Simulation summary

Compound & Space group & Case & Theory & Remark & Result \\
\hline
Cd6HgS3Te4 & R3m, #160 & neutral Cd vacancy (site 1 of 6), 42-atom cell & r2SCAN0 & - & net spin moment of the cell 0.000 μB; largest spin moment on one atom 0.135 μB \\
Cs2MgPb & Cmcm, #63 & neutral Pb vacancy, 32-atom cell & r2SCAN+rVV10 & doubtful: the moment doesn't fit the electron count, so bands are partly filled on this k-mesh & net spin moment of the cell 1.653 μB; largest spin moment on one atom 0.090 μB \\
CaIn2TiO6 & R3, #146 & neutral Ca vacancy, 40-atom cell & r2SCAN & - & net spin moment of the cell 2 μB; largest spin moment on one atom 0.371 μB \\
Pt2AgS3 & P-3m1 & neutral Pt-on-Ag antisite, 36-atom cell & rev-vdW-DF2 & doubtful: the moment doesn't fit the electron count, so bands are partly filled on this k-mesh & net spin moment of the cell 0.751 μB; largest spin moment on one atom 0.198 μB \\
LaPS & Pnma & Ge substituting for P, 1 in 8 & r2SCAN+D3(BJ)-ATM & doubtful: the moment doesn't fit the electron count, so bands are partly filled on this k-mesh & net spin moment of the cell 0.876 μB; largest spin moment on one atom 0.160 μB \\
ScGeSb3Te7 & P3m1 & neutral Ge-on-Te antisite (site 2 of 7), 36-atom cell & TASK & doubtful & net spin moment of the cell 0.450 μB; largest spin moment on one atom 0.040 μB \\
BaAlBO3F2 & P-62c & Sn substituting for Al, 1 in 6 & r2SCAN & - & net spin moment of the cell 1 μB; largest spin moment on one atom 0.194 μB \\
Mg3Y2Cu & R-3m, #166 & Fe replacing Cu, 1 in 4 & WC & doubtful & net spin moment of the cell 2.041 μB \\
SrGa2B2O7 & Cmcm, #63 & neutral Ga vacancy, 48-atom cell & MS1 & - & net spin moment of the cell 3 μB; largest spin moment on one atom 0.713 μB \\
CsBC4N4 & C2/c, #15 & Ge replacing B, 1 in 4 & BEEF-vdW & - & net spin moment of the cell 1 μB; largest spin moment on one atom 0.178 μB \\
Ba3HfTi2O9 & P-3m1, #164 & neutral Ba vacancy (site 2 of 2), 30-atom cell & PBEsol & - & net spin moment of the cell 1.957 μB; largest spin moment on one atom 0.173 μB \\
WMo2VTe8 & P3m1, #156 & neutral Te vacancy (site 2 of 8), 36-atom cell & r2SCAN+rVV10 & - & net spin moment of the cell 5.062 μB; largest spin moment on one atom 1.241 μB \\
akimotoite (MgSiO3) & - & Ag replacing Si, 1 in 8 & r2SCAN+rVV10 & - & net spin moment of the cell 1 μB; largest spin moment on one atom 0.386 μB \\
K3NaCu2As2 & Pm & neutral As interstitial, 32-atom cell & r2SCAN & - & net spin moment of the cell 1 μB; largest spin moment on one atom 0.167 μB \\
βII-Li2MnSiO4 & - & Fe replacing Mn, 1 in 4 & r2SCAN & - & net spin moment of the cell 19 μB; largest spin moment on one atom 4.229 μB \\
H2CuFe2As2O10 & P-1, #2 & Sb replacing As, 1 in 4 & WC & not the ground state; doubtful & net spin moment of the cell 18 μB; largest spin moment on one atom 4.024 μB \\